The (11-20) surface of Al2NP [P3m1] (8.6 Å film) was studied in hybrid DFT (HSE06), where its ionization energy equals 5.50 eV.

A (10-10)-oriented surface of wurtzite MgTe (15.8 Å film) was studied in PBEsol+D3, where its ionization energy equals 5.82 eV.

Within WC, the (110) surface of chalcopyrite ZnSnAs2 [I-42d] (4.1 Å film) is found to have an ionization energy of 5.15 eV.

Within DFT (r2SCAN), a (11-20)-oriented surface of KYS2 [No. 166] (4.1 Å film) is found to have an ionization energy of 5.56 eV.

Within DFT (PBEsol), a (11-20)-oriented surface of beta-CuCl (5.6 Å film) is found to have an ionization energy of 5.51 eV.

The (110) surface of rock-salt RbH [Fm-3m] (6.3 Å film) was studied in revPBE+D3(BJ), where its ionization energy equals 2.61 eV.

Within hybrid DFT (HSE06), the (001) surface of YbH2 [Pnma] (9.8 Å film) (remark: 4f levels left out) is found to have an ionization energy of 5.03 eV.

Within PW91, a sheet of PtS2 is found to have an ionization energy of 6.41 eV.